Simulation summary

Within r2SCAN-L, CuAl7 (space group P4/mmm) (on the lattice of AgAl7) (remark: doubtful) is found to have an electronic density of states near the Fermi level (within about 0.2 eV) of 0.363 states/eV per atom.
Experiment gives Ag3AsO4 (cubic, P-43n) a formation enthalpy of -634 kJ/mol (298 K). Within GGA-PBEsol, Ag3AsO4 (silver arsenate) (space group #161) is found to have a ΔE_f of -0.61 eV atom⁻¹.
rock-salt HfN (space group Fm-3m) was studied in MACE-MPA-0 (machine-learned potential), where its highest Gamma-point phonon wavenumber of the calculated cell equals 448.4 cm^-1.
Within DFT-LDA, MoO2Pb (space group #12) (remark: doubtful: the run may have ended in a false, metastable or unconverged electronic or spin state) is found to have an electronic density of states near the Fermi level (within about 0.4 eV) of 0.975 states/eV per atom and a maximum atom-resolved spin moment of 0.000 μB.
Si4TaTiW2 (space group #25) was studied in DFT-LDA (remark: doubtful: it includes the strain energy of another functional's geometry), where its ΔE_f equals -0.28 eV atom⁻¹.
Be2Cd2S3Te (space group R3m) was studied in GGA-PBEsol (remark: without LO-TO splitting), where its top zone-centre optical mode equals 605 cm^-1.
Within HSE06 hybrid DFT, Al3Cu2PtZr3 (space group #189) is found to have a computed energy gap of 0.00 eV.
Within RPA@r2SCAN, TiCr2SiC4 (space group P3m1) is found to have a ΔE_f of 0.22 eV atom⁻¹.
Pb4F4I3Br (space group I4mm) was studied in vdW-DF3-opt1, where its directional harmonic mean hole mass ⟨1/m_h*⟩⁻¹ equals 0.752 m0.
stannite-type Cu2SiTe4Zn was studied in SCAN+rVV10, where its cell volume per atom equals 25.9 Å³/atom.
Within GGA-PBEsol, MnBeGeSiAs4 (space group I-4) is found to have an electronic density of states near the Fermi level (within about 0.4 eV) of 0.221 states/eV per atom, a spin polarization around the Fermi energy of -12.47 %, a maximum atom-resolved spin moment of 3.864 μB and an enthalpy of mixing ΔH_mix from the I-4 end members Be2GeSiAs4 and Mn2GeSiAs4 of 20.69 meV atom⁻¹.
PbSe4Sr3 (space group #123) was studied in GGA-PBEsol, where its bulk modulus B equals 47 GPa.